Within r2SCAN with half a core hole, an O atom (of a hydroxyl; neighbours Zn at 2.06 Å (which has 4 O), In at 2.11 Å (5 O), Zn at 2.26 Å (5 O); H at 0.978 Å; 0.98 Å from the defect) at interstitial H (charge +1; as a hydroxyl; nearest metals Zn at 2.2 Å, Ga at 2.4 Å, Zn at 2.6 Å, Zn at 2.7 Å and In at 2.7 Å) in a-InGaZnO4 model prepared by cooling at 270 K/ps (smeared by 1 eV, energy axis anchored to the peak position measured for ZnO) (remark: not checked against measurements; a learned potential made the glass) is found to have a σ_peak (O K-edge absorption, 1st of 3 peaks) of 0.84 Mb, an O K-edge XAS peak cross-section (peak 2 of 3) of 1.20 Mb and a maximum cross-section of the 3rd of 3 peaks in the O K-edge absorption spectrum of 1.00 Mb.
Within G0W0@r2SCAN + r2SCAN relaxation energies, an interstitial N atom in cubic La2O3 (No. 206) (remark: a lower state may be missing; r2SCAN misplaces the host's 4f levels; the host's gap may be too narrow; not converged with the cell's size; not checked against measurements) is found to have a trap level E_t − E_v (3+/2+) of 0.88 eV.
An Al-for-Ge substitution complexed with a Si-for-Ge substitution in rutile GeO2 (charge state -1, C_2v symmetry) was studied in DFT-r2SCAN, where its average Si–O bond length over 4 bonds to the defect Si equals 1.789 Å, its average Al–O bond length over 6 bonds to the defect Al equals 1.899 Å and its total spin moment m_spin equals 0 μB.
Within DD-PBE0 on HSE06 geometries, a substitutional Pt dopant in diamond-cubic Ge (No. 227) (at the measured lattice, charge -1, spin 1/2, about Cs symmetry, nucleus: Ge with 4 Ge at 2.44 to 2.45 Å, 4.02 Å from the atom with the most spin, mean of 2 alike) (remark: sensitive to the k-mesh) is found to have a local spin population from Voronoi analysis of 0.044 electrons.
Within PBE0-D3(BJ)/SMD//B3LYP-D4, the wet-etch Hf-N bond cleavage of Hf(NH2)3-NHHf(NH2)3 by aqueous H3PO4 (cluster model of a nitrogen-rich nitride of Hf) (extra explicit waters: 3, etchant: 1 M, path: new group binds to the metal first) (remark: this method missed its lab check; the change with temperature is unreliable; the metal has fewer neighbors than in many solids, so may react far more easily than its film; the metal may hold too few waters; ωB97M-V's barriers on metals are below measured ones; forms with a further bridge, which can be much lower, were left out) is found to have a base-10 logarithm of the per-bond Eyring rate in s⁻¹ at 80 °C and an etchant concentration of 1 mol L⁻¹ of 2.4.
Within a mean-field microkinetic model on rev-vdW-DF2 (worse than guessing on published processes), thermal ALD Rh on Rh(100), pulse sequence [RhCl(CO)2]2 → B2H6 (doses: 10 Pa for 2 s then 100 Pa for 10 s, with 5 s purges) (remark: this model missed its lab check; the model has no sink for the precursor's carbon, so any that stays limits growth; saturation is unsure, as dense layers rebuild the surface; unlimited, CVD-like growth from an endless supply of gas) is found to have a net Rh atom uptake per ALD cycle at 200 °C of 70 atoms/nm², a net Rh atom uptake per ALD cycle at 300 °C of 150 atoms/nm² and a net Rh atom uptake per ALD cycle at 400 °C of 2600 atoms/nm².
Within DFT-r2SCAN, an O atom (bonded to 2 In and 2 Zn; 2.98 Å from the defect) at an O vacancy (charge 0; the missing O was bonded to 1 In, 1 Ga and 1 Zn; nearest metals Ga at 1.7 Å, Zn at 1.7 Å, In at 2.2 Å, In at 3.0 Å and Zn at 3.3 Å) in a-InGaZnO (In:Ga:Zn = 2:1:3) (remark: not checked against measurements; a learned potential made the glass; with the core hole its sign may differ) is found to have an initial-state chemical shift of the O 1s binding energy from its mean in the defect-free film of 0.25 eV and an O 1s binding energy shift without final-state effects, relative to the same atom in the absence of the defect of 0.09 eV.
a single N-for-O substitution in an amorphous oxide with cation composition In:Ga:Zn = 2:3:1 (at the oxygen site bound to gallium at 1.81 and 1.87 Å and to indium at 2.25 Å before defect formation) was studied in HSE06 (relaxed in HSE06) (remark: a learned potential made the glass; not checked against measurements, and a related check on crystals missed; the RPA puts such levels lower in energy; one site in one model), where its trap depth E_c − E_t (1+/1−) equals 1.04 eV.
The reaction MgCp2 → Mg(C5H5)* + C5H5* (dissociative adsorption) on bare HfO2(-111) (monoclinic) (in-plane supercell area of 1.31 nm²) was studied in r2SCAN+rVV10 (remark: not checked against measurements), where its adsorption energy E_ads of the reactant (negative = exothermic) equals -1.08 eV, its E(product) − E(separated reactants) equals -2.07 eV and its reaction energy from infinitely separated reactants to the product, best site found equals -2.30 eV.
A C-for-P substitution complexed with a vacant P site in zinc-blende InP (charge +1, spin 1/2, about Cs symmetry, nucleus: P with 4 In at 2.54 to 2.59 Å, 2.54 Å from the atom with the most spin, mean of 2 alike) was studied in PBEsol on HSE06 geometries (remark: this charge is never the stable one), where its local spin population from Voronoi analysis equals 0.028 electrons.
The reaction H* + H* → H2(g) (recombinative desorption) at neighbouring atoms of two dimers in one row (Si-H and Si-H) on H-covered Si0.25Ge0.75(001)-2×1, strained to the lattice of Si (−3.0%) (in-plane supercell area of 2.36 nm²) was studied in r2SCAN+rVV10 (remark: its k-points omit Γ, so the gap may be too wide; one random arrangement of the alloy), where its calculated initial band gap E_g of the thin slab with its surface states equals 1.79 eV, its calculated thin-slab band gap with surface states for the activated complex equals 1.08 eV and its calculated band gap of the thin slab after the reaction step (surface states included, any gas-phase product removed) equals 1.09 eV.
An O atom (bonded to 4 Zn; 3.63 Å from the defect) at an O vacancy with one H 3.7 Å away (charge -1; as H on metal; the missing O was bonded to 1 Ga and 3 Zn; the metals nearest to the vacant site are Ga at 1.3 Å, Ga at 1.7 Å, Zn at 2.3 Å, Zn at 3.3 Å and Zn at 3.4 Å) in a-InGaZnO (In:Ga:Zn = 1:3:6) was studied in DFT-r2SCAN (remark: such values missed their lab check; a learned potential made the glass; metals trap two of the electrons, and in HSE06 such forms are almost never as stable as charge +1), where its ¹⁷O quadrupolar coupling constant C_Q equals 2.28 MHz and its EFG tensor asymmetry equals 0.09.